DFT results

Mg4AgAl (I422) / BLYP+SOC / mean atomic volume 22 Å^3/atom
SnHgSe2 (P63mc) / DFT-HSE06 / calculated lowest direct bandgap 0.666 eV / directional harmonic mean hole mass ⟨1/mh*⟩⁻¹ 0.435 m_0